DFT results

Y2InGaSe (space group Cm) was studied in DFT (r2SCAN) (remark: doubtful: two programs disagree under PBEsol), where its alloy formation enthalpy from the R-3m parent compounds Y2Ga2Se and Y2In2Se equals 12.79 meV/atom.